Simulation summary

the O-site N dopant in a-InGaZnO4 (3 K/ps quench) (O site, originally CN = 3 with r(O–Ga) = 1.84, 1.86 Å and r(O–In) = 2.20 Å) was studied in HISS (remark: a learned potential made the glass; not checked against measurements, and a related check on crystals missed; a single hole may be bound too weakly; one site in one model; includes a lasting rearrangement of the glass), where its effective correlation energy U equals 0.54 eV.